ThCu2Ge2, (100) film, about 8 Å thick (on the ordered crystal's own axes), with Au for the outermost Cu
functional: PBEsol
remark: doubtful
electronic DOS in a window of about ±0.2 eV centered on the Fermi energy: 0.519 states/eV per atom

Ni3In2S2 (R-3m, #166), neutral missing Ni atom, 28-atom cell, from the pure elements
functional: PBE
formation enthalpy: 0.70 eV

FeNiB2(0 1 0) surface (Pmn2_1, #31), 10.1 Å film
functional: SevenNet-l3i5 (machine-learned potential)
surface energy per unit area: 1.94 J/m^2

YCu, thin (110)-oriented layer, about 7 Å thick
functional: rSCAN
electronic DOS in a window of about ±0.2 eV centered on the Fermi energy: 0.820 states/eV per atom

Hg6Si2O7 (C2/m, #12), Cd substituting for Hg (site 2 of 2), 16.7% Cd
functional: GLLB-SC
calculated largest eigenvalue gap in the neighborhood of the Fermi level: 1.836 eV
calculated highest occupied to lowest unoccupied eigenvalue gap: 1.836 eV

In5AlP6 (P-4m2, #115), neutral missing In atom (site 3 of 3), 24-atom cell
functional: PBE+rVV10L
remark: doubtful: the moment doesn't fit the electron count, so bands are partly filled on this k-mesh
total spin moment per cell: 1.342 Bohr magnetons
largest local magnetic moment (spin contribution): 0.127 Bohr magnetons

body-centered tetragonal In(1 1 0) surface, 4.9 Å film
functional: PBE
electronic DOS in a window of about ±0.2 eV centered on the Fermi energy: 0.765 states/eV per atom

TiW(1 0 0) surface (Cmmm, #65), 11.0 Å film
functional: SevenNet-l3i5 (machine-learned potential)
surface energy per unit area: 2.75 J/m^2

LaB2O4Cl (P-1, #2)
functional: AM05
ΔH_f: -2.75 eV atom⁻¹

B19 WIr(0 0 1) surface, 4.9 Å film
functional: PBE
electronic DOS in a window of about ±0.2 eV centered on the Fermi energy: 0.960 states/eV per atom

fluorite-type CoSi2(1 1 1) surface, 12.3 Å film
functional: AM05
work function φ: 4.99 eV
experiment: CoSi2 (Fm-3m): work function = 4.4 eV (approximate mid-value of reported values)

NaCd3 (Fm-3m, #225)
functional: PBE
electronic DOS in a window of about ±0.4 eV centered on the Fermi energy: 0.327 states/eV per atom
Voigt–Reuss–Hill shear modulus: 8.52 GPa
Hill-averaged Young's modulus: 23.40 GPa
elastic stiffness coefficient c11: 32.22 GPa
elastic stiffness coefficient c12: 29.77 GPa
elastic stiffness coefficient c44: 22.85 GPa

InGaSe2 (P-3m1, #164), isolated sheet, 1 layer
functional: PBE+D3(BJ)
remark: doubtful
IP: 6.05 eV

Mg2CdO3(0 1 0) surface (Immm, #71), 6.7 Å film
functional: PBE
calculated band gap: 1.77 eV

HfS3, sheet
functional: HSE06
E_vac − E_CBM: 4.56 eV

MgZn4SSe4 (Cm, #8), I substituting for Se (site 3 of 4), 1 in 12
functional: PBE
calculated largest eigenvalue gap in the neighborhood of the Fermi level: 1.167 eV
calculated highest occupied to lowest unoccupied eigenvalue gap: 0.000 eV

Ti3Pb(0001) surface (P6_3/mmc, #194), 9.5 Å film
functional: r²SCAN
calculated band gap: 0.00 eV

rock-salt SnSe (Fm-3m)
functional: PBEsol
a: 5.950 Å
experiment: a = 6.02 Å (halite, 298 K)

w-AlN, neutral H interstitial, 36-atom cell, Al-rich
functional: revPBE
remark: doubtful: it includes the strain energy of another functional's geometry
formation enthalpy: 2.95 eV

Ge2Si(1 0 0) surface (Pmn2_1, #31), 5.9 Å film, hydrogen-capped
functional: LDA
E_vac − E_CBM: 3.37 eV

rutile HfO2(0 0 1) surface (P4_2/mnm, #136), 14.6 Å film
functional: HSE06@PBE
calculated band gap: 5.20 eV
experiment: bulk HfO2 (phase not stated): band gap = 5.8 eV (approximate value)

NaLiGa2Te4(1 0 0) surface (I-4, #82), 10.1 Å film
functional: HSE06@PBE
E_vac − E_CBM: 3.39 eV

cubic BaSnO3 (Pm-3m), Ti substituting for Sn, 1 in 8
functional: PBEsol
substitution energy E_sub: -4.56 eV

Zr3SiO8 (P2/m, #10)
functional: HSE06@PBE
calculated band gap: 4.63 eV

Ta5WC6 (Cmmm, #65)
functional: PBE
a: 4.456 Å
unit-cell edge length b: 13.39 Å
lattice constant c: 4.457 Å
mass density: 14.49 g/cm³
mean NN distance: 2.223 Å
shortest interatomic distance: 2.209 Å

NiCu5 (C2/m, #12)
functional: PBE
ΔH_f: 0.01 eV atom⁻¹

Cs2KTeH (P4/mmm, #123)
functional: PBEsol
max. Γ phonon freq. (computed cell): 808.7 cm-1

WMo2 (Fmmm), (001) surface, 6.7 Å film
functional: PBEsol
work function φ: 4.72 eV

SnSiO4 (P-42_1m, #113), neutral Sn on the Si site, 24-atom cell
functional: PBEsol
average outward displacement of the defect's nearest neighbors: 0.173 Å
maximum host-atom displacement Δr_max: 0.220 Å

PtNiGe2 (Pmn21), (100) surface, 5.4 Å film
functional: PBEsol
work function φ: 4.66 eV

AgReO4(0 0 1) surface (I4_1/a, #88), 11.6 Å film
functional: PBE0@PBE
E_vac − E_CBM: 4.40 eV

Ru3IrO8 (C2/m), neutral Ru vacancy (site 2 of 2), 24-atom cell, from the pure elements
functional: r²SCAN
remark: doubtful: it includes the strain energy of another functional's geometry
formation enthalpy: 4.91 eV